Computed values

r²SCAN predicts that the Ba6 O18 Te2 Ti3(010) surface [Cm] has a surface energy of 0.98 J/m². r²SCAN gives the (001) surface of Ca4Cd3ZnHf8O24 [P-1] (remark: on (001), with the saddle 0.42 eV below the gas) a barrier to splitting gaseous H2O in the try's functional of 0.00 eV. r²SCAN predicts that the Mg1 Se4 Zn3(211) surface [P-43m] has a surface energy of 0.65 J/m². r²SCAN gives the (10-10) surface of V2W4B2C5 [P-6m2] a surface energy of 3.31 J/m². r²SCAN+rVV10 gives Bi6 Cl5 Cu1 Hf6 S19 [P21/m] a density of 5.97 g/cm³, an energy above competing phases of 51 meV/atom and a cohesive energy of 4.57 eV/atom. r²SCAN gives Si2 Ta3 Ti1 [P21/m] a mean energy of a set of vacancies of 2.81 eV. r²SCAN+U+rVV10 gives Mn3O2(TeO3)2 [C2/m] (remark: the magnetic order is undecided) a net magnetic moment of 0.38 μB per atom. a learned potential (on structures that it relaxed and DFT didn't) gives vaterite-type YBO3 [C2/c] (ion: O, by: vacancy, directions: 1) a migration barrier for O by vacancies along the easiest path, by a learned potential of 2.01 eV.